{"formula": "a 6-atom Sb cluster on Ru(0001)", "case": "lowest flat-lying form", "xc": "r²SCAN+rVV10", "shortest Sb-Sb internuclear distance in the cluster [angstrom]": 3.07, "distance to the nearest surface Ru atom [angstrom]": 2.55, "qB(cluster) [e]": 1.08, "Hirshfeld-partitioned net spin moment on the supported cluster [Bohr magnetons]": 0.0, "adhesion energy of the cluster to the support, without cluster relaxation energy (positive = attractive) [eV]": 21.29}
{"formula": "Ni3Sn-type LaAl3", "sg": "P63/mmc", "xc": "r²SCAN", "lattice parameter along the a axis [angstrom]": 6.725, "cell length c [angstrom]": 4.584, "measured": "a = 6.667, c = 4.616 Å (Ni3Sn type, X-ray powder diffraction)"}
{"formula": "gas-phase dissociative ionization e⁻ + NMe2 → MeN=CH2⁺ + H + 2 e⁻", "case": "parent molecule: dimethylaminyl radical", "xc": "PBE0-D3(BJ)//ωB97X-D3(BJ)", "remark": "not checked against measurements", "thermodynamic threshold energy at 0 K [eV]": 10.39}
{"formula": "free-standing (100) slab of tetragonal (P42/nmc) HfO₂ with 3 cation layers", "case": "indexed on a 3.6 × 3.6 × 5.2 Å cell, bare", "xc": "LDA on r²SCAN+rVV10 geometries", "remark": "not checked against measurements; the film left that phase as it relaxed, and what it became depends on the search", "slab energy in excess of the bulk crystal divided by the total area of both surfaces [J/m2]": 1.726, "E − E(bulk monoclinic P21/c) [meV per cation]": 1435.1, "absolute vacuum-level difference between the two surfaces [eV]": 0.00}
{"formula": "single Pt atom on Se-deficient freestanding monolayer 1T-HfSe₂, with a closest pair of Se atoms removed from the top and bottom surfaces", "case": "where it lands, in a periodic sheet of 46 atoms", "xc": "HSE06+rVV10 on r²SCAN+rVV10 geometries", "E_HOMO − E_vac (atom side) [eV]": -4.92, "lowest unoccupied eigenvalue aligned to the electrostatic vacuum potential on the atom's side [eV]": -4.63}
{"formula": "CH₃C(CH)O* → CH₃C(C)O* + H* on Mo(110)", "xc": "RPBE//rev-vdW-DF2", "remark": "not checked against measurements", "reaction energy relative to isolated adsorbed species, without coadsorbate interactions [eV]": -0.32}
{"formula": "single water molecule incorporated molecularly or as two hydroxyl groups in amorphous indium gallium zinc oxide (In:Ga:Zn = 1:2:1)", "case": "at a site beside a void where it rests at charge 0 as two hydroxyls, with O bonded to Ga at 1.92 Å, Ga at 2.03 Å, and O bonded to Ga at 1.92 Å, Ga at 2.03 Å, Fermi level at the conduction band minimum, against water vapour", "xc": "HSE", "remark": "a learned potential made the glass; not checked against measurements, and a related check on crystals missed; without dispersion; one site in one model; includes a lasting rearrangement of the glass", "E_form, charge state 0 [eV]": -0.90}
{"formula": "monoclinic BaTl₄", "sg": "C2/m, monoclinic", "case": "r2SCAN structure, axes b < c < a", "xc": "HSE06 + Boltzmann transport with a constant mean free path", "remark": "not checked against measurements", "three-axis-averaged transverse orbital Δρ/ρ(0) at Bℓ = 100 T nm (ℓ the mean free path) [%]": 5.5, "three-axis-averaged transverse orbital Δρ/ρ(0) at Bℓ = 1000 T nm (ℓ the mean free path) [%]": 120, "relative resistivity change from orbital motion in a longitudinal magnetic field, averaged over three axes at Bℓ = 100 T nm [%]": 2.9, "relative resistivity change from orbital motion in a longitudinal magnetic field, averaged over three axes at Bℓ = 1000 T nm [%]": 42}
{"formula": "reaction of the F⁻ anion with the silicon nitride model compound Si(OH)₃-NHSiH₃ to break the Si–N bond under aqueous conditions", "case": "1 further explicit water, etchant at 1 mol/L, associative path", "xc": "PBE0-D3(BJ)/SMD//B3LYP-D4", "remark": "this method missed its lab check; in ωB97M-V/SMD it lies below a neighboring minimum, so is no barrier from that side; with so few waters the separated reactants lie too high, so the etchant seems too reactive", "G_rel of the 2nd TS (H transfer, 25 °C, reference: reactants at infinite separation) [kJ/mol]": 29.3, "Gibbs free energy change from the isolated reactants to the third transition state (coupled Si-N cleavage and H transfer) at 25 °C [kJ/mol]": 28.5}
{"formula": "Rh", "sg": "Fm-3m", "case": "S on Rh's site at the 1/2⟨110⟩ 60° dislocation, Burgers vector 1/2⟨110⟩, line along ⟨110⟩, glide plane (111), one defect per 8.0 Å of line", "xc": "GGA-PBEsol", "distance between S and its closest neighboring atom at the core [angstrom]": 2.26, "Löwdin atomic charge of S at the dislocation core [e]": 0.05, "distance of the lowest-energy site from the dislocation core centre [angstrom]": 3.0, "excess Voronoi volume of the lowest-energy site, evaluated in the undecorated dislocation core [%]": -2.5}
{"formula": "gas-phase reaction PtBr4 → PtBr3 + Br", "xc": "ωB97M(2)//PBE0-D3(BJ)", "remark": "not checked against measurements; the functionals disagree widely; a ground state's spin is unsure", "bond dissociation energy at 298 K (as an enthalpy) [kJ/mol]": 147.3}
{"formula": "[Bi(CH₃N₅)(OH)(H₂O)₅]²⁺ dissolved in water", "case": "distorted pentagonal bipyramidal, singlet, ligand bound by 1 ring N, protonated at ring N; ligand, in any protonation state: 5-aminotetrazolate", "xc": "ωB97M-V/SMD//B3LYP-D4 with no outer waters", "orbital energy of the HOMO [eV]": -9.687, "LUMO eigenvalue (state may have diffuse character) [eV]": 0.496, "continuum solvation energy [kJ/mol]": -861.0, "μ about the COM [D]": 6.86}
{"formula": "clean Si(001)-(2×1) surface with a nearby Ge atom in the nearest equivalent top site without a bond to the reaction site", "case": "reaction SiH2Cl2(g) → SiHCl2* + H* (dissociative adsorption) at the two atoms of one dimer (bare Si and bare Si), 2.36 nm² cell", "xc": "transition-state theory on r²SCAN+rVV10", "remark": "this method missed its lab check on barriers", "base-10 logarithm of the per-site rate (s⁻¹, per free site) of barrier crossing from the gas at 1 Torr and 400 °C": 2.6, "base-10 logarithm of the per-site rate (s⁻¹, per free site) of barrier crossing from the gas at 1 Torr and 600 °C": 2.3, "base-10 logarithm of the per-site rate (s⁻¹, per free site) of barrier crossing from the gas at 1 Torr and 800 °C": 2.2, "base-10 logarithm of the per-site rate (s⁻¹, per free site) of barrier crossing from the gas at 1 Torr and 1000 °C": 2.2, "common logarithm of the rate constant in s⁻¹ for the adsorbed reactant to cross the barrier at 400 °C": 10.2, "common logarithm of the rate constant in s⁻¹ for the adsorbed reactant to cross the barrier at 600 °C": 10.5}
{"formula": "pristine Cu(111)", "case": "reaction Ru(tmm)(CO)3 → Ru(tmm)(CO)2* + CO* (Ru(tmm)(CO)3 = tricarbonyl(trimethylenemethane)ruthenium) at a full inhibitor layer of benzotriazole (bound by benzotriazole → C6H4N3* + ½ H2; 4.7 per nm²), less one molecule per cell,, 1.48 nm² cell, gas at 10 Pa", "xc": "transition-state theory on r²SCAN+rVV10", "remark": "not checked against measurements; the inhibitors move aside, over an unknown barrier; the product can fall back, so it assumes a further step that takes 1 s; with estimated vibrations", "log10 of net reaction events per site per second at 150 °C, disregarding competing reactions": -27.9, "log10 of net reaction events per site per second at 250 °C, disregarding competing reactions": -25.1, "log10 of net reaction events per site per second at 350 °C, disregarding competing reactions": -23.2}
{"formula": "amorphous fluorinated silicon oxide (SiOF) with 7 at.% fluorine (simulation cell Si₃₆F₈O₆₈)", "case": "one HF molecule", "xc": "transition-state theory on rev-vdW-DF2 on r²SCAN+rVV10 geometries", "remark": "not checked against measurements; the glass is a bond-switching model; uncertain by an order of magnitude or more; a real film may be far more permeable; in some cells the gas only turns or shifts at the saddle", "median log10 gas permeability over 5 cells (mol·m⁻¹·s⁻¹·Pa⁻¹, dilute limit, 200 °C)": -15.4, "median log10 gas permeability over 5 cells (mol·m⁻¹·s⁻¹·Pa⁻¹, dilute limit, 400 °C)": -15.2, "median log10 gas permeability over 5 cells (mol·m⁻¹·s⁻¹·Pa⁻¹, dilute limit, 900 °C)": -14.9}
{"formula": "reduced-density amorphous InGaZnO₄ (ρ = 5.53 g cm⁻³)", "case": "nearest metal to an H on metal at an O vacancy holding two H (charge +2)", "xc": "HSE06 on r²SCAN geometries", "remark": "such values missed their lab check; a learned potential made the glass; some sites include a lasting rearrangement of the glass", "mean abs(C_Q) of ⁷¹Ga for 4 sites with Ga as that atom [MHz]": 12.8, "magnitude of the weakest ⁷¹Ga NMR quadrupolar coupling C_Q among 4 such Ga sites [MHz]": 7.9, "magnitude of the strongest ⁷¹Ga NMR quadrupolar coupling C_Q among 4 such Ga sites [MHz]": 16.2, "1σ spread in the absolute ⁷¹Ga quadrupole coupling constant C_Q across 4 sites where the atom is Ga [MHz]": 3.5}